Simulation summary

## La3Cu2Sn4 (space group C2/m), on the lattice of La3Au2Sn4
DFT-r2SCAN results
Debye temperature derived from elastic moduli: 245.5 K

## BiS4Tl2Y (space group No. 10), in the unit cell of K2YBiS4
DFT-r2SCAN results
Debye temperature derived from elastic moduli: 224.9 K

## ZrV2S (space group Cmcm), on the lattice of ZrTi2S
DFT-PBEsol results
Debye temperature derived from elastic moduli: 479.6 K

## N2W (space group No. 166)
BEEF-vdW results
Debye temperature derived from elastic moduli: 361.0 K

## As7B6Sc (space group No. 146)
DFT-PBEsol results
Debye temperature derived from elastic moduli: 414.8 K

## PbSe6Sr5 (space group No. 162)
DFT-r2SCAN results
Debye temperature derived from elastic moduli: 242.9 K

## LaPt (space group No. 194)
HISS results
Debye temperature derived from elastic moduli: 165.5 K

## Li3O4Sb (space group No. 12)
DFT-PBEsol results
Debye temperature derived from elastic moduli: 468.9 K

## Al2InN4Y (space group No. 12)
DFT-PBEsol results
Debye temperature derived from elastic moduli: 671.9 K

## MgCdSTe (space group R3m)
DFT-r2SCAN results
Debye temperature derived from elastic moduli: 210.9 K

## Al3In3S4Se2 (space group No. 1)
DFT-PBEsol results
Debye temperature derived from elastic moduli: 272.8 K

## Cd3I3Sb (space group No. 6)
BLYP results
Debye temperature derived from elastic moduli: 102.5 K